DFT results

NpAs2 (space group P4/nmm), neutral As vacancy (5-fold site), 24-atom cell, Np-rich
functional: r²SCAN
formation energy: 0.39 eV

(10-10)-oriented In2GaAs2Sb surface (space group No. 164), t_film = 13.6 Å
functional: HSE06
work function: 4.58 eV